First-principles data

1. Al$_{0.5}$Ga$_{0.5}$As (110) surface, otherwise clean, reaction CH3* + H* → CH4(g) (recombinative desorption) at two bonded surface atoms (Ga-CH3 and As-H), 1.36 nm² surface cell: ωB97M-V//r2SCAN+rVV10 (remark: r2SCAN+rVV10 missed its lab check on barriers; a higher saddle may lie on the way; one random arrangement of the alloy) reaction barrier 1.81 eV, activation energy of the reverse reaction starting from the adsorbed products 2.12 eV
2. clean Ge(001)-2×1, with its top layer of Si, reaction Ge2H6(g) → GeH3* + GeH3* (dissociative adsorption; the two halves go to facing atoms of two dimer rows) at whichever two nearby dimer atoms give the lowest path (bare Si and bare Si), 2.56 nm² cell: HSE06-D3(BJ)//r2SCAN+rVV10 (remark: not checked against measurements) reactant adsorption energy (negative if bound) -0.89 eV, ΔE$_{rxn}$ from the separated reactants to the product, at the most favourable site found -2.74 eV
3. TiN(111) capped by 1 ML O in the next-layer N positions, with one in three O bearing H, inhibitor layer of trimethoxy(propyl)silane (bound by Si(nPr)(OMe)3 + H* → SiC5H13O2* + CH4O), 1.62 nm² supercell: rev-vdW-DF2//r2SCAN+rVV10 (remark: r2SCAN+rVV10 missed its lab check on layers' densities and losses) full-layer coverage, until sites run out or further molecules gain over 0.5 eV less than the first 1.8 molecules per nm²
4. amorphous SiO$_{2}$ surface bearing 4.1 OH groups per nm², reaction O-H* + TiCl4 → O-TiCl3* + HCl at a full inhibitor layer of acetic acid (bound by AcOH + OH* → C2H3O2* + H2O; 3.4 per nm²), less one molecule per cell,, 1.45 nm² supercell: r2SCAN+rVV10 (remark: one patch of a glass that a learned potential made; the slab has a lower form) q$_{Bader}$ of the reacting O atom at the transition state -1.42 e, q$_{Bader}$ of the reacting H atom at the transition state 0.51 e, q$_{Bader}$ of the reacting Ti atom at the transition state 2.11 e, q$_{Bader}$ of the reacting Cl atom at the transition state -0.54 e
5. the reaction CCCCC* → CCC* + C2* on Mo(321): r2SCAN+rVV10//rev-vdW-DF2 (remark: not checked against measurements) surface reaction energy ΔE, each adsorbate in its own cell -0.65 eV
6. gas-phase reaction Ir(acac)(cod) → Ir(cod) + acac, acac: acetylacetonate, cod: 1,5-cyclooctadiene: PBE0-D3(BJ) (remark: not checked against measurements) heat of reaction, ΔH, at 298 K 482.2 kJ/mol, ΔS$_{rxn}$ (298 K, 1 bar) 229 J/(mol K)
7. AlMe3 adsorbed on bare CoSi2(111), ending in a Si-Co-Si trilayer, coverage 0.91 per nm², intact: vdW-DF2 (remark: not checked against measurements; counts from the monomer, though the vapour can be largely dimers; at best metastable, as a reacted form is lower in r2SCAN+rVV10) adsorption energy, negative when adsorption is favourable 0.09 eV
8. gas-phase ion-pair formation e⁻ + HfCp(NH2)2 → HfCp(NH2)⁺ + NH2⁻ + e⁻: r2SCAN-D4//ωB97X-D3(BJ) (remark: not checked against measurements) minimum energy thermochemically required for the reaction at 0 K 9.75 eV
9. amorphous HfO$_{2}$ surface bearing 6.7 OH groups per nm², reaction OH* + EtSH → SEt* + H2O (EtSH = ethanethiol), 1.19 nm² supercell: ωB97M-V//r2SCAN+rVV10 (remark: r2SCAN+rVV10 missed its lab check on barriers; an approximate top, which may be no true saddle; one patch of a glass that a learned potential made) activation barrier from the adsorbed state 0.61 eV, apparent activation energy relative to the separated reactants -0.40 eV
10. Pt$_{2}$Ga$_{3}$ (#164), r2SCAN lattice parameters and atomic positions: HSE06 + Boltzmann transport with a constant relaxation time (remark: the same calculation in r2SCAN missed its lab check on Hall coefficients for a constant mean free path) ordinary low-field Hall coefficient R$_{H}$ for B ∥ a at 295 K (negative for electrons) 4.57 ×10⁻¹⁰ m³/C, ordinary Hall resistivity per unit field ρ$_{H}$/B at 295 K for weak B along c (negative for electron-like conduction) 4.73 ×10⁻¹⁰ m³/C, orientationally averaged weak-field ordinary Hall coefficient at 295 K 4.62 ×10⁻¹⁰ m³/C
11. polar orthorhombic (Pca21) HfO$_{2}$ with La on 3.12% of the cation sites and Ta on 3.12% of the cation sites, mechanically free, single Hf$_{30}$LaTaO$_{64}$ SQS, monodomain, long axis as 1, polarization as 3, sign of P taken from the fluorite reference: r2SCAN+rVV10 clamped-ion contribution to the piezoelectric constant e33 0.62 C m⁻², e33 (internal-strain contribution) -2.13 C m⁻², clamped-ion elastic constant C33 449 GPa
12. H transfer to the surface, AlH$_{2}$(N(CH$_{3}$)$_{2}$)* → AlH(N(CH$_{3}$)$_{2}$)* + H*, on Al/Rh-terminated RhAl(110): optB88-vdW//rev-vdW-DF2 (remark: the same calculation in rev-vdW-DF2 missed its lab check) barrier height from the adsorbed reactant to the transition state 0.04 eV, transition-state energy referenced to the vapor-phase reactant -2.98 eV